Computed values

compound	case	method	remark	isotropic HFCC for lanthanum-139 [MHz]	anisotropic ¹³⁹La hyperfine coupling constant b (A∥ = a + 2b) [MHz]
A-type La2O3	substitutional silicon impurity at the lanthanum site complexed with a substitutional strontium impurity at the lanthanum site, charge +1, spin 1/2, about C1 symmetry, nucleus: La with 7 O at 2.34 to 2.77 Å, 2.77 Å from the atom with the most spin	DD-PBE0 on HSE06 geometries	a lower, rearranged state exists; the isotropic part lacks core polarization	-12.9	-0.93